Simulation summary

NiAs-type magnesium telluride, (11$\bar{2}$0) facet, thickness t = 10.5 Å
functional: HSE12s
computed band gap: 1.74 eV
measured: bulk MgTe (phase not stated): band gap 3.6 eV

hafnium iridium silicide (Hf$_{2}$IrSi$_{2}$) (No. 127)
functional: TPSS
computed band gap: 0.00 eV

KPF$_{6}$ (potassium hexafluorophosphate) (No. 148), (11$\bar{2}$0) facet, thickness t = 7.3 Å
functional: DFT-HSE06
computed band gap: 9.62 eV

BaPtGa (P213)
functional: HISS
computed band gap: 0.00 eV

Ca3Mg2Ga4 (C2/m)
functional: DFT-HSE06
computed band gap: 0.00 eV

intermetallic BaCuBi (No. 109), (110) facet, thickness t = 8.3 Å
functional: HISS
computed band gap: 0.90 eV

vanadium silver gallium carbide (V$_{4}$AgGaC$_{2}$) (No. 187), (11$\bar{2}$0) facet, thickness t = 5.8 Å
functional: DFT-r2SCAN
computed band gap: 0.00 eV

intermetallic Ta$_{4}$WRu, film, in (110) orientation,, thickness of about 9 Å, with substitution of the outermost Ru by Os
functional: DFT-HSE06
computed band gap: 0.00 eV